1. GaAl2SnSe6 [C2/c]: r2SCAN+rVV10 conduction-band mass along the layers 1.8 m_0, electron DOS mass m_de 2.0 m_0, electron effective density of states (Nc) at 300 K 6.8e+19 cm⁻³, spacing of the two lowest conduction bands in the spin channel of the CBM 0.04 eV, m_h 2.8 m_0, hole effective mass parallel to the layers 2.9 m_0
2. C26H32Cd2N6O12 [P-1]: r2SCAN+rVV10 conduction-band mass along the layers 11 m_0, electron DOS mass m_de 8.1 m_0, electron effective density of states (Nc) at 300 K 5.8e+20 cm⁻³, splitting between the lowest and second-lowest conduction bands 0.01 eV, m_h 26 m_0, hole effective mass parallel to the layers 25 m_0
3. MgNi₂Cl₆ [C2/m, no. 12]: r2SCAN+U+rVV10 conduction-band mass along the layers 4.8 m_0, electron DOS mass m_de 16 m_0, electron effective density of states (Nc) at 300 K 1.7e+21 cm⁻³, spacing of the two lowest conduction bands in the spin channel of the CBM 0.00 eV, m_h 1.9 m_0, hole effective mass parallel to the layers 1.2 m_0
4. SrTeO₃·H₂O [P2₁/c, no. 14]: r2SCAN+rVV10 conduction-band mass along the layers 2.3 m_0, electron DOS mass m_de 2.1 m_0, electron effective density of states (Nc) at 300 K 7.7e+19 cm⁻³, splitting between the lowest and second-lowest conduction bands 0.30 eV, m_h 5.9 m_0, hole effective mass parallel to the layers 4.5 m_0
5. PbThF6 [P2/c]: r2SCAN+rVV10 conduction-band mass along the layers 1.5 m_0, electron DOS mass m_de 2.2 m_0, electron effective density of states (Nc) at 300 K 8.2e+19 cm⁻³, splitting between the lowest and second-lowest conduction bands 0.00 eV, m_h 1.8 m_0, hole effective mass parallel to the layers 1.5 m_0
6. NaAs₂S₃ [Cm, no. 8]: r2SCAN+rVV10 conduction-band mass along the layers 5.0 m_0, electron DOS mass m_de 2.7 m_0, electron effective density of states (Nc) at 300 K 1.1e+20 cm⁻³, splitting between the lowest and second-lowest conduction bands 0.38 eV, m_h 1.6 m_0, hole effective mass parallel to the layers 2.0 m_0
7. Ca(O₂)Cl₂ [C2/m, no. 12]: r2SCAN+rVV10 conduction-band mass along the layers 24 m_0, electron DOS mass m_de 19 m_0, electron effective density of states (Nc) at 300 K 2.2e+21 cm⁻³, spacing of the two lowest conduction bands in the spin channel of the CBM 0.00 eV, m_h 48 m_0, hole effective mass parallel to the layers 32 m_0
8. Pb₂MnO₂Cl₂ [C2/m, no. 12]: r2SCAN+U+rVV10 conduction-band mass along the layers 0.39 m_0, electron DOS mass m_de 0.84 m_0, electron effective density of states (Nc) at 300 K 1.9e+19 cm⁻³, spacing of the two lowest conduction bands in the spin channel of the CBM 0.51 eV, m_h 3.2 m_0, hole effective mass parallel to the layers 2.9 m_0
9. PbBeCrF₆ [P1, no. 1]: r2SCAN+U conduction-band mass along the layers 2.8 m_0, electron DOS mass m_de 2.3 m_0, electron effective density of states (Nc) at 300 K 9e+19 cm⁻³, spacing of the two lowest conduction bands in the spin channel of the CBM 0.44 eV, m*_DOS,h 28 m_0, effective density of states for holes at T = 300 K 3.8e+21 cm⁻³
10. Mg(H₂PO₄)₂·2H₂O [P2₁/c, no. 14]: r2SCAN+rVV10 conduction-band mass along the layers 0.50 m_0, electron DOS mass m_de 0.50 m_0, electron effective density of states (Nc) at 300 K 8.8e+18 cm⁻³, splitting between the lowest and second-lowest conduction bands 1.48 eV, m_h 16 m_0, hole effective mass parallel to the layers 16 m_0
11. α-VO(HPO₄)·2H₂O: r2SCAN+U+rVV10 conduction-band mass along the layers 2.6 m_0, electron DOS mass m_de 8.9 m_0, electron effective density of states (Nc) at 300 K 6.7e+20 cm⁻³, spacing of the two lowest conduction bands in the spin channel of the CBM 0.16 eV, m_h 44 m_0, hole effective mass parallel to the layers 30 m_0
12. SrC₄O₄·3H₂O [P1̄, no. 2]: r2SCAN+rVV10 conduction-band mass along the layers 6.4 m_0, electron DOS mass m_de 4.3 m_0, electron effective density of states (Nc) at 300 K 2.3e+20 cm⁻³, splitting between the lowest and second-lowest conduction bands 0.06 eV, m_h 8.0 m_0, hole effective mass parallel to the layers 8.8 m_0
13. NaLiSnSe₂ [C2/m, no. 12]: r2SCAN+rVV10 conduction-band mass along the layers 0.21 m_0, electron DOS mass m_de 0.27 m_0, electron effective density of states (Nc) at 300 K 3.5e+18 cm⁻³, splitting between the lowest and second-lowest conduction bands 0.60 eV, m_h 1.9 m_0, hole effective mass parallel to the layers 2.1 m_0
14. C₄H₁₃NO₆P₂Zn [P1̄, no. 2]: r2SCAN+rVV10 conduction-band mass along the layers 1.3 m_0, electron DOS mass m_de 1.6 m_0, electron effective density of states (Nc) at 300 K 5.2e+19 cm⁻³, splitting between the lowest and second-lowest conduction bands 0.79 eV, m_h 5.0 m_0, hole effective mass parallel to the layers 3.3 m_0
15. ZrSnS₄ [Pmn2₁, no. 31]: r2SCAN+rVV10 conduction-band mass along the layers 0.35 m_0, electron DOS mass m_de 1.8 m_0, electron effective density of states (Nc) at 300 K 6.1e+19 cm⁻³, splitting between the lowest and second-lowest conduction bands 0.00 eV, m_h 0.99 m_0, hole effective mass parallel to the layers 3.9 m_0
16. Bi₂Se₃ (bismuth(III) selenide) [C2/m, no. 12]: r2SCAN+rVV10 conduction-band mass along the layers 0.23 m_0, electron DOS mass m_de 0.54 m_0, electron effective density of states (Nc) at 300 K 1e+19 cm⁻³, splitting between the lowest and second-lowest conduction bands 0.37 eV, m_h 0.71 m_0, hole effective mass parallel to the layers 0.71 m_0; vs expt.: Bi2Se3 (R-3m): hole mass 0.25 m_e (density-of-states, from transport)